B2 ScAu
functional: r2SCAN
rms Fermi velocity: 6.67 10⁵ m/s

Ti3Ru2CuSb3 [Imm2]
functional: r2SCAN
net spin moment: 0.00 Bohr magnetons per atom

BaAlH5 [Pna21]
functional: r²SCAN+rVV10
net spin moment: 0.00 Bohr magnetons per atom

CsCuIn2S4 [I-4m2]
functional: r2SCAN
ρ_calc: 4.54 g/cm³
energy above the lowest-energy combination of other phases: 32 meV/atom
atomization energy per atom: 3.54 eV atom⁻¹

AlGe3Si6 [I-4m2]
functional: PBEsol, fully quasi-harmonic
full-QHA αV/3 at 300 K (PBEsol): 2.7 10⁻⁶/K

Ba7Ho2Ti7O24 [R3]
functional: r2SCAN
mean atomic volume: 13.3 Å3/atom

InSnF3 [R3m]
functional: r2SCAN
ΔEf: -2.13 eV atom⁻¹

LiAsSe2 [Cc]
functional: r²SCAN+rVV10
lowest zone-centre optical mode frequency: 67 cm-1
maximum zone-center phonon frequency with LO-TO splitting: 301 cm-1